DFT results

amorphous InGaZnO4 (cooled at 3 K/ps), Ga atom (bonded to 4 O; to 5 O without the defect; 2.58 Å from the defect) at an O vacancy (charge +2; the missing O was bonded to 2 In, 1 Ga and 1 Zn; nearest metals Zn at 2.0 Å, In at 2.4 Å, Ga at 2.6 Å, In at 2.8 Å and Zn at 3.2 Å); HSE06 on r2SCAN geometries (remark: such values missed their lab check; a learned potential made the glass); ⁷¹Ga quadrupole coupling C_Q (eQV_zz/h): 28.4 MHz